First-principles data

compound; system; theory; result
aqueous-phase [MoOCl2(OH)(H2O)2]; distorted octahedral geometry, doublet spin state; ωB97M-V/SMD//B3LYP-D4 with no outer waters; "highest occupied orbital eigenvalue εH -9.289 eV; lowest unoccupied MO energy (orbital may be spatially diffuse) -0.820 eV; ΔG_solv (implicit solvent) -124.8 kJ mol⁻¹; electric dipole moment 12.56 D"
[Ru(OH)5(H2O)]⁻(aq); octahedral, spin multiplicity 3; ωB97M-V/SMD//B3LYP-D4 with no outer waters; "highest occupied orbital eigenvalue εH -8.943 eV; lowest unoccupied MO energy (orbital may be spatially diffuse) -0.249 eV; ΔG_solv (implicit solvent) -383.1 kJ mol⁻¹; dipole moment about the center of mass 10.72 D"
aqueous [Ir(NH3)2(H2O)4]³⁺; octahedral, singlet; ωB97M-V/SMD//B3LYP-D4 with no outer waters; "highest occupied orbital eigenvalue εH -10.366 eV; lowest unoccupied MO energy (orbital may be spatially diffuse) 0.301 eV; ΔG_solv (implicit solvent) -1932.4 kJ mol⁻¹; dipole moment about the center of mass 3.75 D"
[TaOF4(OH)]2− in water; singlet state, octahedral geometry; ωB97M-V/SMD//B3LYP-D4 with no outer waters; "highest occupied orbital eigenvalue εH -10.446 eV; lowest unoccupied MO energy (orbital may be spatially diffuse) 1.059 eV; ΔG_solv (implicit solvent) -862.9 kJ mol⁻¹; dipole moment about the center of mass 2.88 D"
[Hf(OH)(H2O)7]3+ (solvent: water); singlet complex with a dodecahedral structure; ωB97M-V/SMD//B3LYP-D4 with no outer waters; "highest occupied orbital eigenvalue εH -11.580 eV; lowest unoccupied MO energy (orbital may be spatially diffuse) 0.264 eV; ΔG_solv (implicit solvent) -1907.9 kJ mol⁻¹; dipole moment about the center of mass 10.17 D"
[In(C2H3N)(H2O)5]3+ (solvent: water); "octahedral, singlet, ligand bound by 1 N; ligand, in any protonation state: acetonitrile"; ωB97M-V/SMD//B3LYP-D4 with no outer waters; "highest occupied orbital eigenvalue εH -12.998 eV; lowest unoccupied MO energy (orbital may be spatially diffuse) -0.157 eV; ΔG_solv (implicit solvent) -1814.5 kJ mol⁻¹; dipole moment about the center of mass 6.35 D"
aqueous [Ge(C2H3O2)(C2H4O2)(OH)3]; "trigonal bipyramidal, singlet, ligand bound by 2 carboxyl O, protonated at carboxyl O; ligand, in any protonation state: acetate"; ωB97M-V/SMD//B3LYP-D4 with no outer waters; "highest occupied orbital eigenvalue εH -10.673 eV; lowest unoccupied MO energy (orbital may be spatially diffuse) 0.649 eV; ΔG_solv (implicit solvent) -66.3 kJ mol⁻¹; electric dipole moment 7.13 D"
Cd(H2O)7²⁺ (aq); capped trigonal prismatic, singlet; ωB97M-V/SMD//B3LYP-D4 with no outer waters; "highest occupied orbital eigenvalue εH -11.826 eV; lowest unoccupied MO energy (orbital may be spatially diffuse) 0.205 eV; ΔG_solv (implicit solvent) -905.4 kJ mol⁻¹; dipole moment about the center of mass 5.00 D"
aqueous-phase [Ta(C5H7O2)(OH)4]; "octahedral, singlet, ligand bound by 2 carbonyl O; ligand, in any protonation state: acetylacetonate"; ωB97M-V/SMD//B3LYP-D4 with no outer waters; "highest occupied orbital eigenvalue εH -9.179 eV; lowest unoccupied MO energy (orbital may be spatially diffuse) 0.212 eV; ΔG_solv (implicit solvent) -89.5 kJ mol⁻¹; electric dipole moment 9.71 D"
[Sr(C2H3O2)(H2O)8]+ (solvent: water); "capped square antiprismatic, singlet, ligand bound by 1 carboxyl O; ligand, in any protonation state: acetate"; ωB97M-V/SMD//B3LYP-D4 with no outer waters; "highest occupied orbital eigenvalue εH -10.148 eV; lowest unoccupied MO energy (orbital may be spatially diffuse) 0.350 eV; ΔG_solv (implicit solvent) -331.1 kJ mol⁻¹; dipole moment about the center of mass 12.76 D"
Al(C6H5O)(H2O)5²⁺ (aq); "octahedral, singlet, ligand bound by 1 phenolic O; ligand, in any protonation state: phenolate"; ωB97M-V/SMD//B3LYP-D4 with no outer waters; "highest occupied orbital eigenvalue εH -8.557 eV; lowest unoccupied MO energy (orbital may be spatially diffuse) 0.337 eV; ΔG_solv (implicit solvent) -947.0 kJ mol⁻¹; dipole moment about the center of mass 22.23 D"
[CrO3F2]2− in water; trigonal-bipyramidal geometry, singlet state; ωB97M-V/SMD//B3LYP-D4 with no outer waters; "highest occupied orbital eigenvalue εH -10.060 eV; lowest unoccupied MO energy (orbital may be spatially diffuse) -0.353 eV; ΔG_solv (implicit solvent) -907.8 kJ mol⁻¹; dipole moment about the center of mass 0.03 D"
[Al(C6H4O2)2(H2O)2]⁻(aq); "octahedral, singlet, ligand bound by 4 phenolic O; ligand, in any protonation state: catecholate"; ωB97M-V/SMD//B3LYP-D4 with no outer waters; "highest occupied orbital eigenvalue εH -7.290 eV; lowest unoccupied MO energy (orbital may be spatially diffuse) 0.642 eV; ΔG_solv (implicit solvent) -291.7 kJ mol⁻¹; dipole moment about the center of mass 2.34 D"
aqueous [WO2(C2H4O2)(OH)2(H2O)]; "distorted octahedral, singlet, ligand bound by 1 carboxyl O, protonated at carboxyl O; ligand, in any protonation state: acetate"; ωB97M-V/SMD//B3LYP-D4 with no outer waters; "highest occupied orbital eigenvalue εH -10.774 eV; lowest unoccupied MO energy (orbital may be spatially diffuse) 0.729 eV; ΔG_solv (implicit solvent) -133.5 kJ mol⁻¹; electric dipole moment 14.37 D"
aqueous-phase [SnCl4(H2O)2]; singlet state, octahedral geometry; ωB97M-V/SMD//B3LYP-D4 with no outer waters; "highest occupied orbital eigenvalue εH -10.760 eV; lowest unoccupied MO energy (orbital may be spatially diffuse) -0.866 eV; ΔG_solv (implicit solvent) -114.5 kJ mol⁻¹; electric dipole moment 12.02 D"
aqueous-phase [Ni(NO3)(OH)(H2O)4]; "octahedral, triplet, ligand bound by 1 O; ligand, in any protonation state: nitrate"; ωB97M-V/SMD//B3LYP-D4 with no outer waters; "highest occupied orbital eigenvalue εH -9.575 eV; lowest unoccupied MO energy (orbital may be spatially diffuse) 0.606 eV; ΔG_solv (implicit solvent) -156.1 kJ mol⁻¹; electric dipole moment 7.39 D"